DFT results

Crystal & System & Theory & Remark & C_Q (e²qQ/h) of ¹⁷O [MHz] \\
\hline
amorphous oxide of In and Zn in the atomic ratio 2:1 & O atom (bonded to 3 In and 1 Zn at 2.18 to 2.28 Å), pristine, quenched model 5 & LAK on r2SCAN geometries & such values missed their lab check; a learned potential made the glass & 2.71 \\